{"compound": "the gas-phase abstraction Ru(PhEt)(chd) + CH3 → Ru(cyclo[CH2CHCHCHCHCH])(PhEt) + CH4", "system": "PhEt: ethylbenzene, chd: 1,3-cyclohexadiene", "method": "PBE0-D3(BJ)//ωB97X-D3(BJ)", "remark": "the same calculation in ωB97M-V missed its lab check on transition metals' reaction enthalpies", "ΔH_rxn at 298 K [kJ/mol]": -78.0}
{"compound": "gaseous NiF(acac)", "system": "name: (acetylacetonato)fluoronickel", "method": "ωB97M-V//ωB97X-D3(BJ)", "remark": "the singlet is spin-contaminated, so the true gap may differ much", "singlet–triplet electronic energy gap (E_S − E_T) [eV]": 0.42}
{"compound": "bare buckled-dimer Si(100), p(2×2) cell, following HCl adsorption to 6.8 × 10¹⁴ molecules cm⁻²", "system": "reaction HCl(g) → HCl(surface, split or whole), surface area of 1.18 nm² per cell", "method": "RPBE//r2SCAN+rVV10", "remark": "r2SCAN+rVV10 missed its lab check on metals; a rebuilt layer, which a real surface needn't reach", "mean ΔE_rxn from zero up to this coverage [eV]": -1.40, "mean reaction energy between 5.1 nm⁻² and this coverage [eV]": -0.57}
{"compound": "amorphous Si3N4 with 4.3 NH2 and 4.3 NH per nm²", "system": "reaction ethanedithiol → C2H5S2* + H* (by S-H scission, opening one of the surface's Si-N bonds; ethanedithiol = 1,2-ethanedithiol), 1.16 nm² cell, gas at 10 Pa", "method": "transition-state theory on r2SCAN+rVV10", "remark": "this method missed its lab check on sticking probabilities; a lower path may exist; its edge-sharing tetrahedra may be unusually reactive; one patch of a glass that a learned potential made; the product can fall back, so it assumes a further step that takes 1 s; the slab has a lower form; with estimated vibrations", "log10 of the net rate per site in s⁻¹ at 150 °C, ignoring competing reactions": -7.1, "log10 of the net rate per site in s⁻¹ at 250 °C, ignoring competing reactions": -8.5, "log10 of the net rate per site in s⁻¹ at 350 °C, ignoring competing reactions": -9.5, "log10 of the net rate per site in s⁻¹ at 450 °C, ignoring competing reactions": -10.1}
{"compound": "amorphous In-Ga oxide (In:Ga = 2:1)", "system": "O atom (neighbours In at 2.08 Å (which has 5 O), In at 2.15 Å (5 O), In at 2.15 Å (5 O), In at 2.42 Å (6 O)), defect-free, quenched sample 1", "method": "LAK ΔSCF on r2SCAN geometries", "remark": "not checked against measurements; a learned potential made the glass", "O 1s chemical shift in binding energy, referenced to the average of all O sites in the defect-free film [eV]": -0.24}
{"compound": "iridium", "system": "migration of the Nb_Ir–Vac_Ir pair, path: the lowest for long-range travel", "method": "RPBE", "remark": "a rival form or path lies close; the same calculation in PBEsol missed its lab check", "lowest principal component of the activation elastic dipole tensor, transition state minus the orientation average of the ground state (positive if the crystal expands) [eV]": -3.7, "ΔP_2 (ΔP_1 ≤ ΔP_2 ≤ ΔP_3), principal values of the saddle-point elastic dipole minus the orientation-averaged ground-state dipole, positive = expansive [eV]": 6.5, "highest principal value of the activation elastic dipole tensor (saddle point minus orientation-averaged ground state, positive for expansion) [eV]": 19.5}
{"compound": "carbon", "space_group": "Fd-3m, No. 227", "system": "antimony replacing carbon at the intrinsic stacking fault on the (111) plane, defect charge +1, its bulk site taken as zero", "method": "HSE06 on r2SCAN geometries (VASP)", "remark": "not checked against measurements", "E_seg (hexagonal stacking, 0.3 Å from the fault midplane) [eV]": -0.753, "E_seg (hexagonal stacking, 1.8 Å from the fault midplane) [eV]": -0.375}
{"compound": "a free-standing (001) film of 4 cation layers cut from tetragonal (P42/nmc) Hf0.5Zr0.5O2", "system": "indexed on a 3.6 × 3.6 × 5.2 Å cell, Hf and Zr in alternate planes, with 2 H2O taken up on each face per 26 Å² cell", "method": "HSE06 on r2SCAN+rVV10 geometries", "remark": "not checked against measurements; it may have no barrier to the lower form; sensitive to the arrangement of H; only metastable; the k-mesh can miss a band edge", "bulk-referenced EA on the higher-vacuum-level side of the slab [eV]": 0.78, "bulk-referenced electron affinity (lower-vacuum-level side) [eV]": 0.19}
{"compound": "Cl substituting for Co at the coincidence interface of B20 CoSi(001) with Ta-terminated WC-type TaN(0001)", "system": "one solute per 1.54 nm² of interface, lattice-matched at 8:21 surface cells with a 0° twist, mismatch strain of -0.5% and -1.5% taken up by TaN", "method": "r2SCAN", "remark": "not checked against measurements; an idealized interface, with no sites tried inside the TaN; the host has moments that may be an artifact; the interface was relaxed in a higher electronic state; the conductor would break within itself first", "free surface segregation energy, bulk CoSi substitutional site → CoSi fracture surface (negative when surface-bound) [eV]": -7.96}
{"compound": "non-crystalline Ga2O3", "system": "O atom (of a hydroxyl; neighbours Ga at 1.94 Å (which has 5 O), Ga at 1.97 Å (5 O); H at 0.968 Å; 0.97 Å from the defect) at interstitial H (charge +1; as a hydroxyl; nearest metals Ga at 2.4 Å, Ga at 2.5 Å, Ga at 3.0 Å, Ga at 3.3 Å and Ga at 3.4 Å), convolved with a 1 eV broadening function, energies calibrated on the observed peak of ZnO", "method": "LAK with a full core hole on r2SCAN geometries", "remark": "such values missed their lab check; a learned potential made the glass", "O K-edge onset energy (σ = 0.25 Mb) [eV]": 533.62, "E_centroid (O K-edge XAS, 528–548 eV) [eV]": 539.48, "photon energy hν of the single maximum in the O K-edge photoabsorption cross-section [eV]": 535.5}
{"compound": "non-crystalline InGaZnO4", "system": "O atom (neighbours In at 2.09 Å (which has 5 O), In at 2.10 Å (5 O), In at 2.14 Å (5 O); 2.63 Å from the defect) at an O vacancy (charge +2; the missing O was bonded to 2 In and 2 Zn; nearest metals Zn at 2.2 Å, In at 2.4 Å, In at 2.4 Å, Ga at 3.0 Å and Zn at 3.5 Å)", "method": "HSE06 ΔSCF on r2SCAN geometries", "remark": "not checked against measurements; a learned potential made the glass; includes a lasting rearrangement of the glass; without the cell's charged background, about 0.2 eV higher per unit of positive charge", "O 1s chemical shift in binding energy, referenced to the average of all O sites in the defect-free film [eV]": -0.02}
{"compound": "a-SiO2 (4.1 OH/nm²)", "system": "reaction [C5H12O2Si]H* + RuO4 → [C5H12O2Si]ORuO2(OH)* at a full inhibitor layer of trimethoxy(propyl)silane (bound by Si(nPr)(OMe)3 + H* → SiC5H13O2* + CH4O; 2.8 per nm²), less one molecule per cell,, 1.45 nm² surface unit cell, gas-phase pressure of 10 Pa", "method": "transition-state theory on HSE06-D3(BJ)//r2SCAN+rVV10", "remark": "not checked against measurements; its electronic state is in doubt; one patch of a glass that a learned potential made; the slab has a lower form; with estimated vibrations", "Arrhenius activation energy E_a with the adsorbed state as initial state, T = 250 °C [eV]": 0.83, "log10 of the forward rate constant from the adsorbed state (s⁻¹) at 250 °C": 3.3, "log k_b (base 10, backward reaction, s⁻¹) at 250 °C": -13.0, "log10 of the reactive sticking coefficient at 250 °C": -6.5}
{"compound": "the gas-phase dissociative electron attachment e⁻ + PMe2(iPr) → PMe(iPr) + CH3⁻", "method": "B2GP-PLYP-D3(BJ)//ωB97X-D3(BJ)", "remark": "not checked against measurements", "minimum energy thermochemically required for the reaction at 0 K [eV]": 3.10}
{"compound": "4H-silicon carbide", "system": "defect pair of B on the C site and an O interstitial defect (B_C–O_i), 4H polytype, charge +1, Cs symmetry, local vibrational mode: the 3rd highest of 4, mainly a stretch of Si-O, in a phonon gap", "method": "r2SCAN", "fraction of the mode's kinetic energy on a nearby C atom": 0.45, "fractional contribution of the defect's oxygen atom to the kinetic energy of the mode": 0.21, "kinetic energy fraction of the mode localized on a Si neighbor at 1.75 Å from the defect O": 0.05, "fractional contribution of the defect's boron atom to the kinetic energy of the mode": 0.02, "vibration angle of the defect's O atom with respect to the c-axis [°]": 54}
{"compound": "amorphous In-Ga-Zn oxide (In:Ga:Zn = 1:1:2)", "system": "O atom (bonded to 1 Ga and 2 Zn; 2.40 Å from the defect) at interstitial H (charge +1; as a hydroxyl; nearest metals Ga at 2.4 Å, Zn at 2.6 Å, Zn at 2.8 Å, Ga at 2.8 Å and In at 3.0 Å)", "method": "HSE06 on r2SCAN geometries", "remark": "such values missed their lab check; a learned potential made the glass", "¹⁷O NMR quadrupolar coupling parameter C_Q [MHz]": 5.41}
{"compound": "CH3N(C)CH2CN(CH3)CH3* on Ni(111)", "method": "optB88-vdW//rev-vdW-DF2", "remark": "the same calculation in rev-vdW-DF2 missed its lab check", "formation energy referenced to gas-phase CH4, NH3 and H2 [eV]": 5.80}
{"compound": "BaPtSi3", "space_group": "I4mm", "system": "r2SCAN structure", "method": "PBEsol + Boltzmann transport with a constant mean free path", "remark": "the same calculation in r2SCAN missed its lab check", "low-field ordinary Hall constant at 295 K for a field applied along the a direction (positive if hole-like) [×10⁻¹⁰ m³/C]": 0.950, "295 K low-field ordinary Hall coefficient (B along c, electrons negative, holes positive) [×10⁻¹⁰ m³/C]": 3.71, "orientationally averaged weak-field ordinary Hall coefficient at 295 K [×10⁻¹⁰ m³/C]": 1.87}
{"compound": "Cl ligand loss on Al/Co-terminated CoAl(110) (Al(N(CH3)2)Cl2* → Al(N(CH3)2)Cl* + Cl*)", "method": "r2SCAN+rVV10//rev-vdW-DF2", "remark": "the same calculation in rev-vdW-DF2 missed its lab check; the slab's lower magnetic state isn't used", "reaction barrier measured from the adsorbed reactant [eV]": 0.05, "transition-state energy relative to the gas-phase reactant [eV]": -2.48}
{"compound": "amorphous In-Ga oxide (In:Ga = 1:2)", "system": "O atom (bonded to 3 Ga; 3.17 Å from the defect) at an O vacancy holding one H (charge -1; as H on metal; the missing O was bonded to 1 In and 3 Ga; nearest metals In at 2.0 Å, Ga at 2.1 Å, Ga at 2.2 Å, Ga at 2.4 Å and Ga at 3.2 Å)", "method": "LAK on r2SCAN geometries", "remark": "such values missed their lab check; a learned potential made the glass; metals trap two of the electrons, and in HSE06 such forms are almost never as stable as charge +1", "¹⁷O NMR quadrupolar coupling parameter C_Q [MHz]": 4.06}
{"compound": "a-HfO2/a-In2O3 stack", "system": "Hf atom (bonded to 5 O at 1.90 to 2.14 Å; 5.7 Å into the amorphous HfO2 from the interface) in a stack", "method": "HSE06", "remark": "one small model of the interface", "q_IAO(Hf) in the ground state [e]": 1.55}
{"compound": "La2NiGa10", "space_group": "I4/mmm, No. 139", "system": "cell and coordinates from the r²SCAN meta-GGA", "method": "r2SCAN + spin-orbit coupling + Boltzmann transport with a constant mean free path", "remark": "the same calculation in r2SCAN missed its lab check; a component's sign depends on the scattering that is assumed; so anisotropic that a polycrystal's value can lie far from the mean", "low-field ordinary Hall constant at 295 K for a field applied along the a direction (positive if hole-like) [×10⁻¹⁰ m³/C]": 15.9, "295 K low-field ordinary Hall coefficient (B along c, electrons negative, holes positive) [×10⁻¹⁰ m³/C]": -0.569, "orientationally averaged weak-field ordinary Hall coefficient at 295 K [×10⁻¹⁰ m³/C]": 10.4}
{"compound": "parallel bilayer of CdBr2 on InSe in AbbA AbC stacking", "system": "stacking listed bottom to top, anions in uppercase, layers strained to a common in-plane lattice constant", "method": "HSE06-D3(BJ) on r2SCAN+rVV10 geometries", "remark": "not checked against measurements", "electrostatic potential jump from the vacuum below to the vacuum above [mV]": 22.0}
{"compound": "a-In–Ga–Zn–O with cation ratio In:Ga:Zn = 2:3:1", "system": "Zn atom (bonded to 4 O; 3.35 Å from the defect) at an O vacancy holding two H (charge +2; as one H on metal and a hydroxyl; the missing O was bonded to 1 In and 2 Ga; nearest metals Ga at 2.0 Å, In at 2.0 Å, Ga at 2.5 Å, Zn at 3.5 Å and Ga at 3.5 Å)", "method": "r2SCAN", "remark": "such values missed their lab check; a learned potential made the glass", "⁶⁷Zn NMR quadrupolar coupling parameter C_Q [MHz]": -21.0, "EFG asymmetry parameter η": 0.61}
{"compound": "a-HfO2 (6.7 OH/nm²)", "system": "reaction Hf(NEtMe)4 → HfC12H32N4(H)* (in which the surface's O-H bond parts, with what it took from the surface in brackets; Hf(NEtMe)4 = tetrakis(ethylmethylamido)hafnium) at a full inhibitor layer of aniline (bound by aniline + OH* → C6H6N* + H2O; 4.2 per nm²), A = 1.19 nm² per cell", "method": "rev-vdW-DF2//r2SCAN+rVV10", "remark": "not checked against measurements; a product has no bond to the surface, and might desorb; a surface atom is drawn up, over an unknown barrier; one patch of a glass that a learned potential made", "reaction energy with the products still adsorbed, referenced to the separated reactants [eV]": 0.86}